First-principles data

| Crystal | Symmetry | System | Functional | net spin moment [Bohr magnetons per atom] |
|---|---|---|---|---|
| Ni9Mn2Hf | P4/mmm, No. 123 | under uniaxial strain of -1.5% in the [100] direction | HSE06 | 1.04 |